First-principles data

With G₀W₀@r²SCAN, we obtain for Sc5SiSe4 (I4/m) (start: r²SCAN) a G0W0 quasiparticle weight at the Fermi level (r2SCAN starting point) of 0.65, a band narrowing at E$_F$ from r2SCAN to G0W0 of -4 % and an occupied bandwidth from G₀W₀ on top of r²SCAN of 2.70 eV.

Calculations on tetragonal MgZr$_4$N$_5$ (magnesium zirconium nitride) (I4/m) (start: r²SCAN) with G₀W₀@r²SCAN yield a G0W0 quasiparticle weight at the Fermi level (r2SCAN starting point) of 0.73, a band narrowing at E$_F$ from r2SCAN to G0W0 of -3 % and an occupied bandwidth from G₀W₀ on top of r²SCAN of 7.86 eV.

With G₀W₀@r²SCAN, we obtain for monoclinic Na$_3$Sn$_4$S$_8$ (sodium tin sulfide) (C2/m) (start: r²SCAN) a G0W0 quasiparticle weight at the Fermi level (r2SCAN starting point) of 0.624, a band narrowing at E$_F$ from r2SCAN to G0W0 of -4 % and an occupied bandwidth from G₀W₀ on top of r²SCAN of 1.39 eV.

Calculations on trigonal Zr$_4$AsTe$_5$ (P3m1) (start: r²SCAN) with G₀W₀@r²SCAN yield a G0W0 quasiparticle weight at the Fermi level (r2SCAN starting point) of 0.696, a band narrowing at E$_F$ from r2SCAN to G0W0 of -3 % and an occupied bandwidth from G₀W₀ on top of r²SCAN of 6.43 eV.

With G₀W₀@r²SCAN, we obtain for cubic NbSrBaSiO$_6$ (F-43m) (start: r²SCAN) a G0W0 quasiparticle weight at the Fermi level (r2SCAN starting point) of 0.48, a band narrowing at E$_F$ from r2SCAN to G0W0 of 18 % and an occupied bandwidth from G₀W₀ on top of r²SCAN of 0.51 eV.

Calculations on orthorhombic Ti$_3$GaN (titanium gallium nitride) (Cmcm) (start: r²SCAN) with G₀W₀@r²SCAN yield a G0W0 quasiparticle weight at the Fermi level (r2SCAN starting point) of 0.66, a band narrowing at E$_F$ from r2SCAN to G0W0 of 0.00 % and an occupied bandwidth from G₀W₀ on top of r²SCAN of 8.88 eV.

Calculations on Li4YAs2 (R-3m) (start: r²SCAN) with G₀W₀@r²SCAN yield a G0W0 quasiparticle weight at the Fermi level (r2SCAN starting point) of 0.68, a band narrowing at E$_F$ from r2SCAN to G0W0 of 1 % and an occupied bandwidth from G₀W₀ on top of r²SCAN of 0.84 eV.

With G₀W₀@r²SCAN, we obtain for CrCo3 (P-6m2) (start: r²SCAN) a G0W0 quasiparticle weight at the Fermi level (r2SCAN starting point) of 0.62, a band narrowing at E$_F$ from r2SCAN to G0W0 of 11 % and an occupied bandwidth from G₀W₀ on top of r²SCAN of 9.67 eV.